| Formula | Space group | Theory | Theoretical E_gap [eV] |
|---|---|---|---|
| Sc3TiN4 | P2/c | HSE06 | 0.00 |